* GeSi$_{13}$C$_{2}$ in Cm, monoclinic: HSE06 hybrid DFT density of electronic states g(E) within roughly 0.4 eV on either side of the Fermi level 0.044 states/eV per atom
* NiNbHfSi$_{2}$ in C2/m, monoclinic, (010) face, 7.6 Å film: N12 work function φ 4.07 eV
* Ga$_{6}$Se$_{5}$S in Cm, monoclinic: GLLB-SC directional harmonic mean hole mass ⟨1/m$_{h}$*⟩⁻¹ 0.368 m₀
* TiZr$_{2}$HfN$_{4}$ in P$\bar{6}$m2, hexagonal, (11$\bar{2}$0) face, 4.6 Å film: r2SCAN meta-GGA γ$_{surf}$ 2.57 J/m2
* Sn$_{2}$BeMgP$_{4}$ in I$\bar{4}$, tetragonal, Mg-site In (In$_{\mathrm{Mg}}$), 1 in 4: HSE06 hybrid DFT (remark: doubtful: it includes the strain energy of another functional's geometry) ΔE$_{sub}$ 1.67 eV
* KRbS in Pnma, orthorhombic, S-site As (As$_{\mathrm{S}}$), 1 in 8: HISS computed maximum gap around the Fermi energy 1.515 eV, computed HOMO-LUMO gap 1.515 eV, total magnetization of the cell 1 μB, maximum site-projected spin moment 0.672 μB
* ZrTiSi4 in P-1, (010) surface, 5.0 Å film: r2SCAN meta-GGA work function φ 4.15 eV
* Hg3Zn2Se5 in Cm, Cd substituting for Hg (site 2 of 3), 1 in 9: r2SCAN meta-GGA lattice constant a 7.284 angstrom, b-axis lattice constant 4.206 angstrom, unit cell dimension c 17.57 angstrom, average bond length at the dopant site (4 nearest neighbors) 2.627 angstrom, lattice volume change on a per-atom basis -0.266 %
* InIr in C2/m, monoclinic, (100) face, 6.5 Å film: GGA-PBEsol (remark: doubtful: the cells may differ in a second way, such as a distortion that only some of them made, so their differences needn't come from the stated change) mean NN distance 2.586 angstrom, geometric slab thickness excluding atomic radii 5.440 angstrom, shortest interatomic distance d$_{min}$ 2.481 angstrom
* IrRuSr$_{8}$O$_{12}$ in R$\bar{3}$, rhombohedral: r2SCAN meta-GGA calculated density 6.008 g cm⁻³, mean NN distance 2.232 angstrom, lattice constant a 9.753 angstrom, unit cell dimension c 11.94 angstrom, mean nearest-neighbour (NN) distance of iridium for a coordination number of 6 2.116 angstrom, mean nearest-neighbour (NN) distance of ruthenium for a coordination number of 6 1.999 angstrom
* Al$_{8}$Ge in I4/mmm, tetragonal, neutral Al vacancy (V$_{\mathrm{Al}}$) (next to 10 Al and 2 Ge), 27-atom cell, Ge-rich: SCAN+rVV10 (remark: doubtful: it includes the strain energy of another functional's geometry) defect formation enthalpy ΔH$_{f}$ 0.63 eV
* Al$_{2}$Ga$_{4}$P$_{3}$Sb$_{3}$ in P3m1, trigonal, neutral Ga-on-Al antisite defect (Ga$_{\mathrm{Al}}$) (next to 3 P and 1 Sb), 36-atom cell, from the pure elements: r2SCAN meta-GGA defect formation enthalpy ΔH$_{f}$ 0.38 eV
* Li$_{2}$RbCs$_{3}$Sb$_{2}$ in Pm, monoclinic: GGA-PBEsol computed band gap 0.87 eV
* Al$_{2}$GaB$_{3}$N$_{6}$ in Pm, monoclinic, neutral Ga-on-Al antisite defect (Ga$_{\mathrm{Al}}$) (site 2 of 2), 24-atom cell: mBJ computed maximum gap around the Fermi energy 4.327 eV, computed HOMO-LUMO gap 4.327 eV
* Ru3Cu8 in C2/m, Mn substituting for Ru (next to 11 Cu and 1 Ru), 1 in 9: r2SCAN meta-GGA lattice constant a 8.107 angstrom, b-axis lattice constant 3.696 angstrom, unit cell dimension c 9.395 angstrom, average bond length at the dopant site (12 nearest neighbors) 2.589 angstrom, lattice volume change on a per-atom basis 0.456 %
* Sn$_{8}$Cu$_{7}$Au in P2/m, monoclinic, Sn-site Bi (Bi$_{\mathrm{Sn}}$) (site 3 of 3), 1 in 16: GGA-PBEsol density of electronic states g(E) within roughly 0.4 eV on either side of the Fermi level 0.337 states/eV per atom
* Li$_{3}$Cs$_{2}$Br$_{5}$ in C2/m, monoclinic, Br-site Se (Se$_{\mathrm{Br}}$) (4-fold site), 1 in 15: PET-OMat-S+D3(BJ) (machine-learned potential) ΔE$_{sub}$ 2.80 eV
* Tl$_{3}$SeF in P2$_{1}$/m, monoclinic, (010) face, 8.5 Å film: AM05 valence band maximum below the vacuum level 4.15 eV
* Mn2FeC6N6 in P-31m, neutral Mn vacancy, 30-atom cell, from the pure elements: r2SCAN meta-GGA (remark: doubtful: it includes the strain energy of another functional's geometry) defect formation enthalpy ΔH$_{f}$ 4.08 eV
* Pt3Ni4 in Immm, (010) surface, 5.4 Å film: WC magnetic moment per atom 0.60 μB per atom
* Ti2Mo3Si3 in Ibam: vdW-DF3-opt1 (remark: doubtful: it includes the strain energy of another functional's geometry) formation energy -0.59 eV per atom
* NbCoTe2 in P3m1: rVV10 directional harmonic mean hole mass ⟨1/m$_{h}$*⟩⁻¹ 2.350 m₀, G$_{VRH}$ 21.79 GPa, Hill Young's modulus E$_{H}$ 56.87 GPa, C$_{11}$ 138.6 GPa, C$_{12}$ 60.59 GPa
* Ag2Zn2AlGaSe6 in P1: r2SCAN meta-GGA bulk modulus 60 GPa
* Rh2Co, (0001) film, about 13 Å thick ({111} on the underlying cubic axes), with Ir for the outermost Rh: GGA-PBEsol magnetic moment per atom 0.60 μB per atom